Crystal, Symmetry, Case, Theory, Result, lab value
BaZn₂Si₂O₇, "Cmcm, No. 63", "(111) facet, outermost layer Ba, subsurface 2 O", DFT (r2SCAN), vertical relaxation of surface barium (negative towards the centre of the slab) -0.13 Å, -
GdMn4Al8, I4/mmm, "(110) surface, ending in half a plane of Mn over 2 Al", DFT (r2SCAN), isotropic part of the surface stress tensor (positive for tension) 0.9 N/m, -
LiSr4Si4N8F, P4nc, "(110) surface, ending in half a plane of N over Si, from the bulk band edges", DFT (r2SCAN), E_vac − E_CBM 1.40 eV, -
Bi-IV, -, "(001) facet, outermost layer a half-occupied layer of Bi, subsurface Bi", r2SCAN+rVV10, vacuum work function 4.21 eV, "Bi (α-As type, R-3m): work function 4.3 eV"